Computed values

compound; symmetry; system; theory; Einstein frequency along the stiffest axis (all other atoms fixed) [1/cm]; ν̃_E (intermediate-stiffness axis, all other atoms fixed) [1/cm]; lowest principal Einstein frequency of the atom with the rest of the lattice held fixed [1/cm]
4H-carborundum; P63mc; nitrogen–nitrogen complex (N_C–N_C), 4H polytype, charge 0, Cs symmetry, atom: the defect's N with the shorter distance to its nearest Si, with 3 Si as neighbours; r2SCAN; 723; 701; 436
α-quartz silicon dioxide; -; phosphorus replacing oxygen (P_O), charge 0, C1 symmetry, atom: the defect's P, with 2 Si as neighbours; r2SCAN; 448; 368; 170
diamond cubic Si; Fd-3m; C on Si's site next to interstitial F, charge -1, Cs but nearly C2v symmetry, atom: the defect's C, with 4 Si and 1 F as neighbours; r2SCAN; 622; 592; 495
monoclinic hafnium dioxide; P21/c; zirconium–hydrogen complex (Zr_Hf–H_i), charge -1, C1 symmetry, atom: the defect's H, with 2 Hf, 1 Zr and 4 O as neighbours; r2SCAN; 1501; 1383; 915